{"formula": "amorphous InGaZnO4", "case": "Ga atom (with a share of the trapped electrons; neighbours O at 1.86, 1.95 and 1.96 Å; nearest metal Zn at 2.80 Å; 3.11 Å from the defect) at an O vacancy holding one H (charge -1; as H on metal; the missing O was bonded to 2 Ga and 1 Zn; nearest metals Ga at 1.9 Å, Zn at 2.5 Å, Ga at 2.9 Å, Ga at 3.1 Å and In at 3.6 Å)", "xc": "LAK on r2SCAN geometries", "remark": "such values missed their lab check; a learned potential made the glass; metals trap two of the electrons, and in HSE06 such forms are almost never as stable as charge +1; includes a lasting rearrangement of the glass; the sign means little, as η is near 1", "gallium-71 quadrupolar coupling C_Q [MHz]": -15.6, "EFG asymmetry parameter η": 0.89}